La5Ag2Sb in I4/mcm / r²SCAN+rVV10 / magnetization M 0.18 μB per atom
cubic Cs3Sb in Fm-3m, (110) facet / r²SCAN+rVV10 / ionization energy (IE) calculated with a semilocal XC functional 2.00 eV / EA (semi-local DFT) 0.75 eV [measured: Cs3Sb (DO3, Fm-3m): electron affinity = 0.45 eV (film, approximate, p-type photocathode layer with excess Sb, optical absorption and photoemission); Cs3Sb (phase not stated): ionisation energy = 2 eV (sum of gap and electron affinity)]
orthorhombic TaNbSi in Pnma / DFT (r2SCAN) / compression modulus 210 GPa
CuInSi2P4 in I-4, (102) surface / DFT (r2SCAN) / surface formation energy 0.97 J/m2
rhombohedral Hf4TaC5 in R-3m / DFT (PBEsol) / V/N 11.9 Å^3/atom
monoclinic V5O6 in C2/m, ion: Cu, by: interstitial, directions: 1 / a learned potential (on structures that it relaxed and DFT didn't) / MLIP migration barrier of interstitial Cu along the lowest-energy path 3.58 eV
hexagonal WOsC in P6_3mc / DFT (r2SCAN) / computed Eg 0.00 eV
normal spinel MnGa2O4 / r²SCAN+U / V/N 10.8 Å^3/atom